{"compound": "glassy InGaZnO4", "system": "Zn atom (bonded to 4 O; 3.69 Å from the defect) at an O vacancy (charge +2; the missing O was bonded to 1 In, 1 Ga and 1 Zn; nearest metals In at 2.1 Å, Zn at 2.2 Å, Ga at 2.4 Å, Zn at 2.9 Å and Zn at 3.0 Å)", "method": "LAK on r²SCAN geometries", "remark": "such values missed their lab check; a learned potential made the glass; the sign means little, as η is near 1", "C_Q(⁶⁷Zn) [MHz]": 10.8}